We ran SevenNet-0 (machine-learned potential) on Sr2TiSnO6 [Fm-3m, cubic] and found that its ΔE_f is -2.71 eV atom⁻¹. When GaB3N2P2 [Cm, monoclinic] is calculated with PBEsol, the ΔE_f is -0.22 eV atom⁻¹.